rock-salt lead telluride, neutral Te vacancy, Pb-rich case, periodic cell with 32 atoms by LDA (remark: doubtful: it includes the strain energy of another functional's geometry) => E_form 1.5 eV
YNbC2 (R-3m, No. 166), neutral C vacancy, 28-atom supercell, referenced to the pure elements by PET-OMat-S (machine-learned potential) => E_form -0.1 eV
Ga2TeSe, neutral Se vacancy in a sheet, 36-atom cell, from the pure elements by PBE => E_form 3.1 eV
Sc2Ge2Te5 (P-3m1), neutral Te-on-Sc antisite, 36-atom cell, from the pure elements by PET-OMat-S (machine-learned potential) (remark: doubtful: it includes the strain energy of another functional's geometry) => E_form 2.8 eV
tetragonal BaTiO3 (P4mm), neutral O vacancy (next to 2 Ti), 30-atom cell, from the pure elements by rSCAN (remark: doubtful: it includes the strain energy of another functional's geometry) => E_form 6.0 eV
alpha-cristobalite SiO2 (P41212), neutral Si vacancy, 24-atom cell, O-rich by revPBE (remark: doubtful: it includes the strain energy of another functional's geometry) => E_form 7.3 eV
Cs4Au6S5 (P31m, No. 157), neutral Au on the S site (3-fold site), 30-atom supercell, referenced to the pure elements by PBE => E_form 2.8 eV
Li (Fm-3m), neutral B interstitial, 36-atom cell, from the pure elements by PW91 (remark: doubtful: it includes the strain energy of another functional's geometry) => E_form 1.7 eV
Cd5ZnS2Se4 (P3m1), neutral Se-on-S antisite (site 2 of 2), 36-atom cell, from the pure elements by r²SCAN => E_form 0.1 eV
beta-silicon nitride, neutral N vacancy (site 2 of 2), Si-rich case, periodic cell with 28 atoms by LDA => E_form 3.4 eV
rock-salt aluminum arsenide, neutral As on the Al site, Al-rich case, periodic cell with 54 atoms by r²SCAN (remark: doubtful) => E_form 1.7 eV
Al4HfZrC5 (R3m), neutral C vacancy (site 5 of 5), 33-atom cell, from the pure elements by PBE (remark: doubtful: it includes the strain energy of another functional's geometry) => E_form 0.4 eV
TaNbRu6 (P4/mmm, No. 123), neutral Ru vacancy (next to 4 Nb and 8 Ru), 32-atom supercell, referenced to the pure elements by PET-MAD-S 1.6 (machine-learned potential) => E_form 2.0 eV
TaWS4 (P-3m1, No. 164), neutral W vacancy, 36-atom supercell, referenced to the pure elements by PBE+D3(BJ) => E_form 5.8 eV
K2TiF6 (potassium fluorotitanate) (P-3, No. 147), neutral Ti interstitial, 27-atom supercell, referenced to the pure elements by PBEsol (remark: doubtful: it includes the strain energy of another functional's geometry) => E_form 0.9 eV
MgPbO2 (P4mm, No. 99), neutral Pb vacancy (site 1 of 3), 24-atom supercell, referenced to the pure elements by vdW-DF-cx (remark: doubtful: it includes the strain energy of another functional's geometry) => E_form 3.4 eV
Sc2InAl3N6 (Amm2, No. 38), neutral N vacancy (site 2 of 6), 24-atom supercell, referenced to the pure elements by PBEsol (remark: doubtful: it includes the strain energy of another functional's geometry) => E_form 3.0 eV
cubic rubidium magnesium hydride, neutral H vacancy, 40-atom supercell, referenced to the pure elements by r²SCAN (remark: doubtful: it includes the strain energy of another functional's geometry) => E_form 1.5 eV
δ′-dititanium nitride, neutral O interstitial, Ti-rich case, periodic cell with 30 atoms by SevenNet-0 (machine-learned potential) => E_form -4.4 eV
Cu2ZnSnS4 (CZTS) (I-4, No. 82), neutral Sn interstitial, 32-atom supercell, referenced to the pure elements by PET-MAD-S 1.6+D3(BJ) (machine-learned potential) => E_form 2.7 eV
Ga3AsSb2 (I-4m2, No. 119), neutral Li interstitial, 30-atom supercell, referenced to the pure elements by r²SCAN (remark: doubtful) => E_form -0.3 eV
rock-salt zirconium nitride, neutral N interstitial, Zr-rich case, periodic cell with 32 atoms by AM05 (remark: doubtful: it includes the strain energy of another functional's geometry) => E_form 6.6 eV
InP (indium phosphide) (I-4m2, No. 119), neutral P vacancy, 32-atom supercell at +2% equibiaxial strain parallel to (001), In-rich growth conditions by PET-OMAD-S (machine-learned potential) => E_form 2.0 eV
AlVC2 (R3m, No. 160), neutral vanadium vacancy, 28-atom supercell, referenced to the pure elements by MACE-MPA-0 (machine-learned potential) => E_form 5.2 eV
In5AlP4As2 (P3m1, No. 156), neutral In interstitial, 36-atom supercell, referenced to the pure elements by PBEsol (remark: doubtful) => E_form 2.3 eV
Bi3SbTe6, neutral Te vacancy (site 1 of 6) in a sheet, 20-atom cell, from the pure elements by PET-OMat-S (machine-learned potential) => E_form 1.4 eV
Ba3CaH8 (Pm-3m, No. 221), neutral Ca on the Ba site, 48-atom supercell, referenced to the pure elements by r²SCAN (remark: doubtful: it includes the strain energy of another functional's geometry) => E_form 0.1 eV
AuMn (Pm-3m, No. 221), neutral Mn on the Au site, Au-rich case, periodic cell with 32 atoms by SevenNet-l3i5 (machine-learned potential) => E_form 1.0 eV
rock-salt magnesium sulfide (Fm-3m, No. 225), neutral S vacancy, Mg-rich case, periodic cell with 32 atoms by revTPSS (remark: doubtful: it includes the strain energy of another functional's geometry) => E_form 1.3 eV
MoN (molybdenum mononitride) (P31c, No. 159), neutral O interstitial, N-rich case, periodic cell with 48 atoms by LDA => E_form 3.2 eV
MgSnAs2 (R3m, No. 160), neutral Mg vacancy, 28-atom supercell, referenced to the pure elements by PBE => E_form 2.9 eV
ZrGeSb (P4/nmm, No. 129), neutral Ge vacancy, 24-atom supercell, referenced to the pure elements by LDA => E_form 2.2 eV